Calculated properties

1. triclinic In$_{5}$GaAl$_{3}$As$_{9}$ (indium gallium aluminum arsenide) in P1, distant dopant pair: r2SCAN0 (remark: doubtful: it includes the strain energy of another functional's geometry) defect–defect interaction energy (negative if attractive) -0.024 eV
2. orthorhombic Co$_{9}$PdB$_{4}$P$_{2}$ in Cmme, middle pair: HSE (remark: doubtful: it includes the strain energy of another functional's geometry) defect–defect interaction energy (negative if attractive) -0.007 eV
3. monoclinic Sr$_{4}$Pt$_{2}$Cu$_{6}$PbAs$_{7}$ in Cm, middle pair: rev-vdW-DF2 (remark: doubtful: it includes the strain energy of another functional's geometry) defect–defect interaction energy (negative if attractive) -0.271 eV
4. tetragonal Ag-Pd-Zn-Al compound Ag$_{8}$PdZnAl$_{2}$ in P4mm, middle pair: HISS (remark: doubtful: it includes the strain energy of another functional's geometry) defect–defect interaction energy (negative if attractive) -0.200 eV
5. trigonal Ga$_{12}$Al$_{4}$AsN$_{13}$P$_{2}$ in P3m1, middle pair: r²SCAN (remark: doubtful: the reference from which the result counts may be unsound) defect–defect interaction energy (negative if attractive) -1.872 eV
6. monoclinic Ba$_{3}$CaRu$_{2}$O$_{8}$Cl in C2/m, closely spaced dopants: r²SCAN (remark: doubtful: the cells may be in different spin or electronic states, so their differences needn't come from the stated change) defect–defect interaction energy (negative if attractive) -2.889 eV
7. orthorhombic Ta-Ir-Al-Pb compound Ta$_{4}$Ir$_{4}$Al$_{7}$Pb in Fmm2, closely spaced dopants: GGA-PBEsol (remark: doubtful) defect–defect interaction energy (negative if attractive) -0.223 eV
8. triclinic Cs$_{6}$Na$_{2}$Pb$_{7}$Sb (cesium sodium lead antimonide) in P1, distant dopant pair: GGA-PBEsol (remark: doubtful) defect–defect interaction energy (negative if attractive) 0.097 eV
9. triclinic Ru$_{7}$SSi$_{8}$ in P1, closely spaced dopants: r²SCAN (remark: doubtful: a label or description may not fit the structure that was computed) defect–defect interaction energy (negative if attractive) -1.111 eV
10. monoclinic Cs$_{4}$LiNi$_{5}$S$_{8}$ (cesium lithium nickel sulfide) in Cm, distant dopant pair: MACE-MPA-0 (machine-learned potential) defect–defect interaction energy (negative if attractive) -0.046 eV
11. orthorhombic Mg-Pb-Nb-Ir compound Mg$_{5}$PbNb$_{2}$Ir$_{8}$ in Fmm2, closely spaced dopants: HSE (remark: doubtful: it includes the strain energy of another functional's geometry) defect–defect interaction energy (negative if attractive) 1.034 eV
12. triclinic Cd$_{8}$PS$_{5}$Te$_{2}$ in P1, closely spaced dopants: MACE-MPA-0+D3(BJ) (machine-learned potential) defect–defect interaction energy (negative if attractive) 0.130 eV